Task: estimate the GGA-PBEsol result for cubic BaCu₃O₄ (space group Pm3̄n) (remark: without LO-TO splitting).
Answer: maximum zone-center phonon frequency (no LO-TO splitting) 542 cm⁻¹

Task: estimate the mBEEF result for tetragonal Mg₂Zr₂Mn (space group I4/mmm) (under uniaxial strain of -3% in the [110] direction, other dimensions fixed).
Answer: density of states within about 0.2 eV of the Fermi energy 0.695 states/eV per atom

Q: What does rMS-RPBEl give for hexagonal YB₂ (space group P6/mmm) (fixed NpB₂ cell)?
A: The density of states within about 0.4 eV of the Fermi energy is 0.470 states/eV per atom.

Task: estimate the MACE-MPA-0 (machine-learned potential) result for monoclinic Pt₂CuAl (space group P2/m) (under uniaxial strain of +2% in the [001] direction, other dimensions fixed).
Answer: strain energy E_s 4.437 meV per atom and tension-positive uniaxial stress 4.774 GPa

Task: estimate the PBEsol+SOC result for tetragonal CrNi₅Cu₂ (space group I4/mmm).
Answer: magnetization M 0.17 μB per atom

Q: What does TASK give for Ti4AuAsO2 (space group P-6m2)?
A: The density of states within about 0.2 eV of the Fermi energy is 0.428 states/eV per atom.

Q: What does GGA-PBEsol give for wurtzite LiBr (space group P6₃mc)?
A: The unit cell dimension a is 4.138 Å, the lattice parameter c is 6.609 Å, the density ρ is 2.943 g cm⁻³, the mean NN distance is 2.514 Å, the minimum distance from Br to its nearest neighbors is 2.514 Å and the longest Br bond length in the first coordination shell is 2.521 Å.
Measurements on LiBr (rock salt, Fm-3m) find a density of 3.47 g/cm³ (295 K, X-ray density).

Task: estimate the GGA-PBEsol result for rhombohedral V₃Mn₄Si (space group R3̄m).
Answer: cell volume per atom 11.2 Å3/atom